Computed values

[vdW-DF2] NH2 on Mo(110) precovered with 0.5 ML O in threefold hollow sites, (2×1) cell, coverage 0.89 per nm², intact: shortest bond length between an N atom of the adsorbate and an Mo atom of the surface = 2.22 Å